Calculated properties

Ta-doped InGaZnO₄ (R3m, 6.25% of Ga sites, 7.7×10²⁰ cm⁻³), layered Ga/Zn ordering, periodically repeated neutral impurities, r2SCAN lattice of the pure host crystal, spin-orbit coupling not included
functional: TASK on r2SCAN geometries
remark: not checked against measurements
mean energy of the third-lowest Ta d level in the conduction band (above the valence band edge): 5.02 eV
bottom of the third-lowest Ta d level in the conduction band (above the valence band edge): 4.96 eV
top of the third-lowest Ta d level in the conduction band (above the valence band edge): 5.11 eV
filling of the third-lowest Ta d level in the conduction band: 0.0 %
share on Ta of the third-lowest Ta d level in the conduction band: 56 %